First-principles data

r2SCAN+U run on orthorhombic Li3MnO2F2 (Cmmm) finished: d_NN(Mn–O) = 1.91 Å, d_NN(Li–F) = 2.00 Å
r2SCAN run on rhombohedral Sc8As3Te4Se (R-3m) finished: Re ε_r at 633 nm wavelength = 4.6, ε_2 at 633 nm = 7.2
r2SCAN+rVV10 run on triclinic C11H9F3N4O2 (P-1) finished: theoretical min. direct gap = 1.79 eV
r2SCAN+U run on tetragonal Ba2CoSbO6 (I4/mmm) finished: bulk elastic modulus = 131 GPa
r2SCAN run on cubic TbGa3 (Pm-3m) finished: bulk elastic modulus = 74 GPa
r2SCAN+U run on tetragonal Mg14CoFeO16 (P4/mmm) finished: d_NN(Mg–O) = 2.06 Å, d_NN(Co–O) = 2.10 Å, d_NN(Fe–O) = 2.10 Å
r2SCAN+rVV10 run on Tl2PuSe3 (P21/m) finished: d_NN(Pu–Se) = 2.74 Å, d_NN(Tl–Se) = 3.12 Å
r2SCAN run on hexagonal NbPtAl (P63/mmc) finished: formation energy from the elements = -0.76 eV/atom
r2SCAN run on orthorhombic CaAu2Ge (Cmcm) finished: DOS(E_F) (with SOC) = 0.33 per eV per atom
r2SCAN+U shifted to the HSE06 gap run on Na2Co(PO4)F (P63/m) finished: refractive index in the long-wavelength limit = 1.58, high-frequency dielectric constant = 2.51, refractive index at 589 nm = 1.60, long-wavelength birefringence = 0.004, birefringence Δn at 589 nm = 0.005, ν_d = 62
r2SCAN run on triclinic Cu8ZnAl2 (P-1) finished: C44 = 70.6 GPa, C55 = 41.7 GPa, C66 = 63.1 GPa, C14 = -16.6 GPa, C15 = -33.5 GPa, C16 = -16.8 GPa
r2SCAN run on rhombohedral Fe3ZnC (R-3m) finished: d_NN(Fe–C) = 1.92 Å, d_NN(Fe–Zn) = 2.65 Å
r2SCAN run on CuNbO3 (P21/c) finished: electron effective mass for density of states calculations = 1.5 m₀, conduction band effective density of states N_c at 300 K = 4.6e+19 cm⁻³, spacing of the two lowest CBs = 0.10 eV, effective mass of holes = 3.2 m₀, density of states effective mass of holes = 6.8 m₀, effective density of states in the valence band at 300 K = 4.4e+20 cm⁻³
r2SCAN run on tetragonal ScZr2Ni (P4mm) finished: G = 36.4 GPa, Young's modulus of elasticity = 95.9 GPa, Poisson's coefficient ν = 0.32, crystal density = 6.00 g/cc, bulk modulus (K) = 84.2 GPa, universal anisotropy index A^U = 1.5
r2SCAN run on orthorhombic BaSbF5 (Pbcm) finished: bulk elastic modulus = 30 GPa
r2SCAN run on rhombohedral ScPuO4 (R-3m) finished: in-plane (ab) electron effective mass = 2.4 m₀, c-axis electron effective mass = 7.0 m₀